First-principles data

Crystal  Space group  Functional  Remark  Result
Cs3Al2H5  Amm2  DFT-HSE06  -  volume 27 Å³ per atom
CsCr₃Bi₅  Amm2  DFT-r2SCAN  -  magnetic moment 0.0 μB/atom
Mg₂Ni₆B  Fm3̄m  DFT-r2SCAN  -  maximum magnetic moment on an individual atom 0.12 Bohr magnetons; spontaneous magnetization 0.07 T; magnitude of the spin polarization at the Fermi level 77 %; min(E_non-FM) − E_FM 2 meV per magnetic atom
SmPdTl  P-62m  DFT-PBE  4f moments left out  magnetic moment 0.0 μB/atom
LiCr3O8  C2/m  DFT-r2SCAN  -  calculated electronic band gap 1.5 eV
KNiO₂  Cmcm  a learned potential, on a structure that the potential relaxed and DFT didn't  -  volume after relaxation with a machine-learning interatomic potential instead of DFT 16.87 Å³ per atom; MLIP formation energy (MLIP-relaxed structure, no DFT relaxation) -1.314 eV per atom; ΔE_MLIP vs. competing phases (MLIP-relaxed, not DFT-relaxed) 16 meV/atom
HgPt2I6  P-1  r²SCAN+rVV10  -  calculated electronic band gap 1.1 eV
K₃CoO₄  I4̄2m  r²SCAN+rVV10  -  E_form -1.4 eV per atom